{"compound": "substitutional In on the Ni site in amorphous Ni50Ta50", "system": "averaged over the different sites", "method": "RPBE on r2SCAN geometries", "remark": "not checked against measurements; a learned potential made the glass; only 2 sites gave a value; sites were chosen for an easy hop of the host's atom", "solute–vacancy binding energy for an adjacent Ni vacancy (positive = attraction) [eV]": 0.29}